| crystal | symmetry | system | method | remark | result |
|---|---|---|---|---|---|
| tetragonal Ga2In2K | I4/mmm | - | LDA | - | density of states N(E) averaged over approximately EF ± 0.2 eV 0.275 states/eV per atom |
| rhombohedral NiPd | R-3m | (10-10)-oriented surface, 5.4 Å thick film | PBEsol | - | density of states N(E) averaged over approximately EF ± 0.2 eV 1.672 states/eV per atom; spin polarization near the Fermi level -74.07 %; max. atomic spin moment ms 0.938 μB |
| rhombohedral RhRu | R-3m | (11-20)-oriented surface, 4.0 Å thick film | PBE | - | density of states N(E) averaged over approximately EF ± 0.2 eV 1.556 states/eV per atom |
| tetragonal Ni2S2Tl | I4/mmm | (101)-oriented surface, 3.6 Å thick film | PBEsol | - | density of states N(E) averaged over approximately EF ± 0.2 eV 0.610 states/eV per atom |
| CTaTi | - | thin (11-20)-oriented layer, ~9 Å thick, outermost Ta replaced by Nb | r2SCAN | - | density of states N(E) averaged over approximately EF ± 0.2 eV 0.714 states/eV per atom |
| HfSnS2Se2 | C2/m | sheet, 1 layer | LDA | - | density of states N(E) averaged over approximately EF ± 0.2 eV 0.173 states/eV per atom |
| orthorhombic Mo2Si6Ti | C222 | (001)-oriented surface, 12.9 Å thick film | PBEsol | - | density of states N(E) averaged over approximately EF ± 0.2 eV 0.458 states/eV per atom |
| hexagonal MoN2Ti | P-6m2 | (11-20)-oriented surface, 7.1 Å thick film | PBEsol | - | density of states N(E) averaged over approximately EF ± 0.2 eV 0.653 states/eV per atom |
| Ni3Sn4 | C2/m | (001) surface, 5.0 Å film | PBEsol | - | density of states N(E) averaged over approximately EF ± 0.2 eV 0.707 states/eV per atom |
| orthorhombic ordered W0.5Mo0.5Si2 | Cmme | (110)-oriented surface, 7.8 Å thick film | WC | - | density of states N(E) averaged over approximately EF ± 0.2 eV 0.419 states/eV per atom |
| tetragonal CoRuSi2 | P4/mmm | (110)-oriented surface, 6.1 Å thick film | PBEsol | - | density of states N(E) averaged over approximately EF ± 0.2 eV 0.399 states/eV per atom |
| Ti2CN | R-3m | (11-20) surface, 4.5 Å film | WC | - | density of states N(E) averaged over approximately EF ± 0.2 eV 0.413 states/eV per atom |
| rock-salt cadmium oxide | - | (001)-oriented surface, 4.8 Å thick film | optB86b-vdW | - | density of states N(E) averaged over approximately EF ± 0.2 eV 0.076 states/eV per atom |
| magnesium (Mg) | - | thin (10-11)-oriented layer, ~11 Å thick, outermost Mg replaced by Zn | PBE+D3(BJ) | - | density of states N(E) averaged over approximately EF ± 0.2 eV 0.484 states/eV per atom |
| monoclinic NbPdS6Ta | Cm | atomically thin sheet, 2-layer slab | r²SCAN+rVV10 | - | density of states N(E) averaged over approximately EF ± 0.2 eV 0.144 states/eV per atom |
| hexagonal titanium aluminide (TiAl) | P-6m2 | (11-20)-oriented surface, 7.1 Å thick film | PBEsol | - | density of states N(E) averaged over approximately EF ± 0.2 eV 0.908 states/eV per atom |
| AuCdSn2 | - | thin (10-10)-oriented layer, around 12 Å in thickness, indices relative to the ordered structure's axes, outermost Sn exchanged for Si | PBE | doubtful | density of states N(E) averaged over approximately EF ± 0.2 eV 0.395 states/eV per atom |
| hexagonal PbSb2Sn | P-6m2 | - | LDA | - | density of states N(E) averaged over approximately EF ± 0.2 eV 0.259 states/eV per atom; average vF 6.779 10⁵ m/s |
| Heusler MnRh2Sn | - | (110)-oriented surface, 4.4 Å thick film | r2SCAN | - | density of states N(E) averaged over approximately EF ± 0.2 eV 0.559 states/eV per atom; spin polarization near the Fermi level 1.29 %; max. atomic spin moment ms 4.101 μB |
| rhombohedral CoNiSi4 | R-3m | (11-20)-oriented surface, 5.7 Å thick film | PBE | doubtful | density of states N(E) averaged over approximately EF ± 0.2 eV 0.598 states/eV per atom |
| TiRuO4 | Cmmm | (010) surface, 13.3 Å film | PBE | - | density of states N(E) averaged over approximately EF ± 0.2 eV 0.510 states/eV per atom; spin polarization near the Fermi level -19.19 %; max. atomic spin moment ms 0.911 μB |
| bcc Fe | Im-3m | (111) surface, 5.6 Å film | PBEsol | - | density of states N(E) averaged over approximately EF ± 0.2 eV 1.533 states/eV per atom; spin polarization near the Fermi level 3.24 %; max. atomic spin moment ms 2.708 μB |
| monoclinic ordered HfGe0.5Si1.5 | C2 | (100)-oriented surface, 6.6 Å thick film | PBEsol | - | density of states N(E) averaged over approximately EF ± 0.2 eV 0.524 states/eV per atom |
| NbSi4W | - | thin (010)-oriented layer, ~12 Å thick ({001} of the parent tetragonal lattice), outermost Si replaced by As | r2SCAN | - | density of states N(E) averaged over approximately EF ± 0.2 eV 0.348 states/eV per atom |
| α-tin | - | - | PBEsol+D3(BJ) | doubtful | density of states N(E) averaged over approximately EF ± 0.2 eV 0.083 states/eV per atom |
| Ru2Al3 | I4/mmm | (001) surface, 21.5 Å film | LDA | doubtful | density of states N(E) averaged over approximately EF ± 0.2 eV 0.241 states/eV per atom |
| tetragonal CuHfRuTi | P4mm | (110)-oriented surface, 4.4 Å thick film | PBE | - | density of states N(E) averaged over approximately EF ± 0.2 eV 0.817 states/eV per atom |
| TiGeSi | C2/c | (001) surface, 4.4 Å film | PBE | - | density of states N(E) averaged over approximately EF ± 0.2 eV 0.752 states/eV per atom |
| ZrSnSe4 | P2/m | sheet, 3 layers | PBE+D3(BJ) | - | density of states N(E) averaged over approximately EF ± 0.2 eV 0.238 states/eV per atom |
| SnSb | Pmna | - | PBEsol | - | density of states N(E) averaged over approximately EF ± 0.2 eV 0.503 states/eV per atom |
| orthorhombic GeIrNiSi | Pmn21 | (100)-oriented surface, 3.5 Å thick film | PBE | - | density of states N(E) averaged over approximately EF ± 0.2 eV 0.556 states/eV per atom |
| hexagonal AuCu | P-6m2 | (11-20)-oriented surface, 4.3 Å thick film | PBE | doubtful | density of states N(E) averaged over approximately EF ± 0.2 eV 0.247 states/eV per atom |